Calculated properties

r2SCAN+rVV10 run on hydroxylated α-Al2O3(0001), with 15.3 bridging OH per nm², band of the Al-O stretch of OH bonded to two Al (mixed with the motion of the slab's own bonds; 3 modes per cell) at the reacting site after the step O-H* + HfI4 → O-HfI3* + HI, 1.4 nm² cell (remark: such values missed their lab check in r2SCAN+rVV10; the product may have lower forms; less sure, as it couples to atoms that were held) finished: harmonic wavenumber of the lowest mode in the band = 677 1/cm, ν̃_harm of the band's highest-wavenumber component = 698 1/cm
transition-state theory on rev-vdW-DF2//r2SCAN+rVV10 run on bare TiN(100), reaction [CH3O]* + Ru(PhEt)(Et-chd) → [CH3O]Ru(PhEt)* + Et-chd (Ru(PhEt)(Et-chd) = (1-ethyl-1,4-cyclohexadiene)(ethylbenzene)ruthenium) at a full inhibitor layer of trimethoxy(propyl)silane (bound by Si(nPr)(OMe)3 → SiC5H13O2* + CH3O*; 1.7 per nm²), 1.78 nm² cell, gas at 10 Pa (remark: not checked against measurements; a spectator ligand has slipped on or left its metal; from a constrained structure, not a true saddle; its electronic state is in doubt; the separated products may be too high; with estimated vibrations) finished: log10 of the site-normalised net rate (s⁻¹) at 150 °C, parallel reactions not considered = -25.3, log10 of the site-normalised net rate (s⁻¹) at 250 °C, parallel reactions not considered = -20.7, log10 of the site-normalised net rate (s⁻¹) at 350 °C, parallel reactions not considered = -17.6
rev-vdW-DF2//r2SCAN+rVV10 run on GaN(0001), with OH on three in four of the top Ga atoms and H2O on the rest, after adsorbing 3.8 HCl per nm², removal of one surface atom as NH3(g), 1.05 nm² cell (remark: not checked against measurements; a rebuilt layer, which a real surface needn't reach; an upper bound; the polar slab has an unscreened field; the starting surface has a lower form) finished: removal energy of the most easily removed site found, with surface species providing any ligands = 2.22 eV
GGA-PBEsol run on 2H-MoS2, C(S), 2H polytype, at the measured lattice, charge 0, C3v symmetry, local vibrational mode: the 2nd highest of 2 finished: harmonic frequency = 596 1/cm
HSE run on monoclinic ZrO2, C(O)–V(O) center, charge +1, spin 1/2, on the O site with 4 Zr at a mean 2.21 Å and the O site with 3 Zr at a mean 2.09 Å, about C1 symmetry, nucleus: O with 3 Zr at 2.06 to 2.14 Å, 4.44 Å from the atom with the most spin (remark: this charge is never the stable one) finished: oxygen-17 hyperfine interaction tensor eigenvalue closest to zero = -7.45 MHz, intermediate-magnitude principal value of the ¹⁷O hyperfine tensor = -7.50 MHz, principal component of A(¹⁷O) with the largest absolute value = -15.7 MHz, core-polarisation term of the isotropic ¹⁷O HFCC = 2.12 MHz
scalar-relativistic r2SCAN run on two-atom system of uncharged O and Hg in free space, lowest-lying state found, rV(r)/(Z_1Z_2) in atomic units (remark: not checked against measurements) finished: screening function at r = 0.5 Å = 0.0537, screening function at r = 0.6 Å = 0.0354, screening function at r = 0.7 Å = 0.0237, screening function at r = 0.8 Å = 0.0160, screening function at r = 0.9 Å = 0.0109, screening function at r = 1 Å = 0.00737
HSE06 + Boltzmann transport with a constant relaxation time run on NbBe3 [R-3m], relaxed using the r2SCAN functional (remark: the same calculation in r2SCAN missed its lab check on Hall coefficients for a constant mean free path) finished: ordinary Hall coefficient for B ∥ a and ωcτ ≪ 1 at 295 K (RH < 0 for electrons) = 1.75 ×10⁻¹⁰ m³/C, ordinary weak-field Hall coefficient at 295 K with the field along the c axis (negative for electron-like carriers) = -3.74 ×10⁻¹⁰ m³/C, orientation-averaged normal Hall coefficient at 295 K (low field, negative for n-type conduction) = -0.081 ×10⁻¹⁰ m³/C
transition-state theory on ωB97M-V//r2SCAN+rVV10 run on β-Si3N4(0001) with 6.0 OH/nm² and 6.0 NH/nm², reaction O-H* + HfCl4 → O-HfCl3* + HCl at a full inhibitor layer of bis(dimethylamino)dimethylsilane (bound by SiMe2(NMe2)2 + H* → SiC4H12N* + C2H7N; 2.0 per nm²), 1.50 nm² supercell, gas pressure 10 Pa (remark: not checked against measurements; the slab has a lower form; with estimated vibrations) finished: Arrhenius Ea of the reaction from the adsorbed state at 250 °C = 1.35 eV, decadic logarithm of the rate coefficient in s⁻¹ for reaction out of the adsorbed state at 250 °C = 0.1, base-10 logarithm of the reverse rate coefficient in s⁻¹ at 250 °C = 10.1, log10 of the reaction probability per surface collision at 250 °C = -8.8
PBE0-D3(BJ) run on the gas-phase reaction TiCl3(NHtBu) → TiCl3 + NHtBu finished: r(Ti-N), leaving ligand, reactant geometry = 1.828 Å, total Wiberg-Mayer bond order to the leaving ligand = 1.23, relaxed force constant of the bond that breaks = 382 N/m, net Bader charge on the leaving group in the reactant = -0.34 e, unrelaxed electronic dissociation energy = 351 kJ mol⁻¹
r2SCAN+rVV10 run on ClF3/Mo(110), clean surface, coverage 0.89 per nm², reacted: split into Cl (on Mo) and 3 × F (on Mo), 3 Cl-F bonds opened finished: dispersion component of the adsorption energy from the nonlocal correlation functional = -0.36 eV
r²SCAN run on amorphous InGaZnO_x (In/Ga/Zn molar ratio 5/1/6), O atom (of a hydroxyl; neighbours Zn at 2.03 Å (which has 4 O), In at 2.16 Å (5 O); H at 1.018 Å; 1.02 Å from the defect) at interstitial H (charge -1; as a hydroxyl; nearest metals Zn at 2.3 Å, In at 2.6 Å, In at 2.8 Å, Zn at 2.9 Å and In at 2.9 Å) (remark: such values missed their lab check; a learned potential made the glass; it may ionize in a larger cell; metals trap two of the electrons, and in HSE06 such forms are almost never as stable as charge +1) finished: ¹⁷O quadrupolar coupling constant C_Q = -2.79 MHz, ηQ = 0.43
HSE06//r2SCAN+rVV10 run on HF/Y2O3(111) (bixbyite phase, coverage 1.5 nm⁻², clean starting surface), reaction HF(g) → HF(surface, split or whole), periodic surface cell, 1.94 nm² in area (remark: not checked against measurements) finished: mean energy of reaction for building up this coverage from zero = -2.71 eV, mean reaction energy between 0.5 nm⁻² and this coverage = -2.67 eV
LAK on r2SCAN geometries run on amorphous InGaO_x (In/Ga = 1/2), In atom (bonded to 5 O; to 6 O without the defect; 3.62 Å from the defect) at an O vacancy holding one H (charge +1; as H on metal; the missing O was bonded to 4 In; nearest metals In at 2.1 Å, In at 2.2 Å, In at 2.3 Å, Ga at 3.3 Å and In at 3.6 Å) (remark: such values missed their lab check, which had only other elements; a learned potential made the glass) finished: ¹¹⁵In quadrupole coupling C_Q (eQV_zz/h) = -375 MHz
PBEsol ΔSCF on r2SCAN+rVV10 geometries run on uncovered (111) face of CoSi2 with a terminal silicon–cobalt–silicon trilayer, surface Co atom (bonded to 7 Si, and to C of the adsorbate; 1.2 Å below the adsorbate-free surface's top heavy atom) beside intact adsorbed W(CO)6, θ = 0.91 nm⁻² (remark: its lab check passed, but had no case like this; partly dissociated, with a bond stretched by over 18%; at best metastable, as a reacted form is lower) finished: binding energy offset of the cobalt 2p3/2 photoemission peak from the substrate's own peak = 0.03 eV
r2SCAN on HSE06 geometries run on diamond cubic Si [Fd-3m], Ni on Si's site, charge -1, spin 1/2, about Cs symmetry, nucleus: Si with 1 Ni at 2.23 Å and 3 Si at 2.31 to 2.40 Å, 2.23 Å from the atom with the most spin (remark: not the lowest state that a search found; the ground state is unsure; the isotropic part lacks core polarization) finished: ²⁹Si Fermi contact term = 20.7 MHz, silicon-29 dipolar hyperfine coupling constant (A∥ − A_iso)/2 = 1.91 MHz
rev-vdW-DF2 run on (111) face of bare copper, ordered monolayer of the carboxylic acid C9H18O2 (R-COOH → RCOO* + ½ H2, R = octyl), 5.21 molecules per square nanometre, with 2 in the computational cell finished: number of gauche dihedrals in the tail chains = 0 per cell, number of adsorbate–surface bonds averaged over the molecules = 2 per molecule, average O(molecule)–Cu(surface) bond distance = 2.00 Å
rev-vdW-DF2 with HSE06 band edges run on InAl7N8 [Cm], Nb on In's site, an ordered alloy, with the pure elements as reservoirs (remark: not checked against measurements) finished: energy of defect formation with the Fermi level at the gap centre = -1.54 eV, favored charge state for the Fermi level at the gap center = 2 e
rev-vdW-DF2//r2SCAN+rVV10 run on bare W(110), reaction HfCp2Me2 → Hf(C5H5)2Me* + Me* (HfCp2Me2 = bis(cyclopentadienyl)dimethylhafnium) at a full inhibitor layer of trimethoxy(propyl)silane (bound by Si(nPr)(OMe)3 → SiC5H13O2* + CH2O* + ½ H2; 2.0 per nm²), less one molecule per cell,, 1.48 nm² cell (remark: not checked against measurements; the reference layer relaxed to a lower form) finished: reaction energy to the adsorbed products, relative to the separated reactants = -0.75 eV
LDA run on antipolar orthorhombic (Pbca) ZrO2 with La on 3.12% of the cation sites and Ta on 3.12% of the cation sites, stress-free, one quasi-random Zr30LaTaO64 cell (remark: not checked against measurements) finished: pseudocubic short-axis length = 5.003 Å, median of the three pseudocubic lattice parameters = 5.044 Å, maximum pseudocubic lattice parameter = 5.219 Å
r2SCAN+rVV10 run on atomic H adsorbed on fluorinated bixbyite In2O3(111), with 3.4 bridging F per nm², θ = 0.56 nm⁻² (remark: a self-trapped state could be lower; the gap nearly closes, so it's sensitive to the cell and method) finished: shortest adsorbate–surface H–O distance = 0.97 Å
ωB97M-V/SMD//B3LYP-D4 run on the first intermediate in the aqueous cleavage of the Ge-Sn bond of GeH2(OH)-SnH3 (a cluster model of GeSn) by HF2⁻, 3 further explicit waters, etchant at 1 mol/L, direct path with no adduct; at this point: with the bond broken and a new group on the center finished: Ge-Sn Wiberg bond order (bond to the leaving group) = 0.03, IAO-derived charge of the germanium center = 1.24 e, partial charge on the leaving tin from intrinsic atomic orbital analysis = -0.20 e, bond order (Wiberg) of the new Ge–F linkage = 0.59
r2SCAN+rVV10 run on isolated Re atom on a suspended pristine InSe monolayer (remark: this method missed its lab check; may not be converged; a second code binds it more weakly) finished: ETS (through-sheet penetration, free atom = 0) = -0.48 eV
HSE06 ΔSCF on r2SCAN geometries run on a-InGaZnO4 at a low density of 4.75 g/cm³, O atom (of a hydroxyl; neighbours Zn at 1.96 Å (which has 4 O), In at 2.22 Å (5 O); H at 0.963 Å; 0.96 Å from the defect) at interstitial H (charge -1; as a hydroxyl; nearest metals Zn at 2.4 Å, In at 2.7 Å, Ga at 3.0 Å, Zn at 3.4 Å and Zn at 4.0 Å) (remark: a learned potential made the glass; metals trap two of the electrons, and in HSE06 such forms are almost never as stable as charge +1; includes a lasting rearrangement of the glass; without the cell's charged background, about 0.2 eV higher per unit of positive charge) finished: ΔEB(O 1s) with respect to the pristine-film O average = 1.43 eV
ωB97M-V/SMD//B3LYP-D4 run on the fifth transition state in the aqueous cleavage of the Sn-O bond of Sn(CH3)(OH)2-OSn(OH)2CH3 (a cluster model of a tin-oxo resist) by two HF, 3 further explicit waters, etchant at 1 mol/L, its parts already together, a path on which the metal first binds the new group; at this point: Sn-O breaks finished: Sn-O Wiberg bond order (bond to the leaving group) = 0.06, IAO-derived charge of the tin center = 1.93 e, partial charge on the leaving oxygen from intrinsic atomic orbital analysis = -0.86 e